At the rSCAN level, Fe₄P₄Ta₃V [Pm] (remark: doubtful: it includes the strain energy of another functional's geometry) shows an energy of mixing from VFeP and TaFeP in the Pnma structure of 4.361 meV/atom.